Computed values

Within HSE06+D3, AsPSe₃ (C2/m, no. 12) (remark: doubtful: the cell and its end members may not have kept one structure) is found to have an energy of mixing from P2Se3 and As2Se3 in the C2/m structure of 9.671 meV/atom.